Simulation summary

formula	space group	theory	result
Zr5CuSn3	P63/mcm	r2SCAN, from the Fermi surface	mean plasma frequency 2.57 eV
MgCd3S4	I-42m	HSE06	calculated least direct gap 2.70 eV